[r²SCAN] a-In-Ga-Mg-O with an In:Ga:Mg atomic ratio of 1:1:1 (remark: a learned potential made the glass; not checked against measurements): fraction of oxygen atoms in 3-fold coordination = 35 %, fraction of oxygen atoms in 4-fold coordination = 62 %, fraction of oxygen atoms in 5-fold coordination = 3 %